Within r²SCAN, La9Co2In3 in P-3m1, No. 164 is found to have a net spin moment of 0.00 Bohr magnetons per atom.

BaAgZnBi2 in I-4m2, No. 119 was studied in r2SCAN+rVV10, where its EFG Vzz (Ba) equals 2.80 ×10²¹ V/m², its Ba quadrupolar asymmetry parameter ηQ equals 0.00, its modulus of the barium nuclear quadrupole coupling e²Qq/h equals 16.0 MHz, its highest ν_NQR(Ba) equals 7.98 MHz, its EFG Vzz (Ag) equals -0.69 ×10²¹ V/m² and its Ag quadrupolar asymmetry parameter ηQ equals 0.00.

Within r2SCAN+rVV10, YZrSb in P4/nmm is found to have a d ln M/d ln V of 1.33 and a bulk modulus −V(∂P/∂V) of 88.9 GPa.

Within r²SCAN, Ru2CrSb in Fm-3m is found to have a net spin moment of 0.00 Bohr magnetons per atom.